Compound  Symmetry  System  Theory  Remark  Result
C6H6N2O5  P2_1/c, monoclinic  at p = 1 GPa  DD-r2SCANH  -  theoretical E_gap 6.16 eV
indium(III) chloride  -  two-dimensional (2D) nanosheet  HSE06  -  average distance from each atom to its closest neighbor 2.534 Å; thickness excluding van der Waals radii 2.882 Å; unit-cell edge length a 6.511 Å; ⟨dNN⟩ (Cl site, 2-fold coordination) 2.534 Å
V2Nb2Ge3  R-3m, rhombohedral  -  r²SCAN  doubtful: the run may have ended in a false, metastable or unconverged electronic or spin state  N(E) within ~0.2 eV of EF 0.648 states/eV per atom
TiMo3S4Se4  P3m1, trigonal  -  GAM  -  theoretical E_gap 0.00 eV
C7H10O5  P21  at 1.5 GPa  r2SCAN+D3(BJ)  without LO-TO splitting  top zone-centre optical mode 3295 cm^-1
Pb4ZnTe5  C2/m  -  HSE06  -  formation enthalpy -0.40 eV/atom
Cu2V2Se3S3  Pm, monoclinic  under uniaxial strain of +1.5% in the [001] direction  r2SCAN+D3(BJ)  -  N(E) within ~0.2 eV of EF 0.543 states/eV per atom; strain energy 0.806 meV/atom; applied uniaxial stress (σ > 0 for tension) 1.073 GPa
Pd3Au2Al  Cmmm, orthorhombic  -1% isotropic strain within the (001) plane  PET-OMat-S (machine-learned potential)  -  strain energy 0.648 meV/atom; direction-averaged in-plane stress σip (positive for tension) -0.697 GPa
BaVMnP2  C2, monoclinic  -  PBEsol  -  theoretical E_gap 0.00 eV
MnFe6  C2/m, monoclinic  under uniaxial strain of +3% in the [010] direction  AM05  not the ground state; doubtful  net magnetization 0.44 μB per atom
ZrPt5Cu2  I4/mmm, tetragonal  -  HSE06  -  theoretical E_gap 0.00 eV
YLuAu2In4  Amm2, orthorhombic  -  MACE-MPA-0 (machine-learned potential)  -  cell volume per atom 23.1 Å^3/atom
SrPdCu4  P-6m2, hexagonal  -  HSE06  -  N(E) within ~0.2 eV of EF 0.225 states/eV per atom
MgCd2Te3  Cc, monoclinic  under uniaxial strain of -0.5% in the [010] direction  HSE06  -  theoretical minimum direct band gap 2.079 eV; hole effective mass (harmonic mean over directions) 0.299 mₑ; strain energy 0.137 meV/atom; applied uniaxial stress (σ > 0 for tension) -0.200 GPa
Co2Pd2GeSi  P4mm, tetragonal  -  LDA  -  net magnetization 0.00 μB per atom
PbZnS2  P4/mmm, tetragonal  lattice fixed to that of PbZnSe2  PBEsol+D3(BJ)  -  N(E) within ~0.2 eV of EF 0.208 states/eV per atom; mean Fermi velocity ⟨vF⟩ 6.304 10⁵ m/s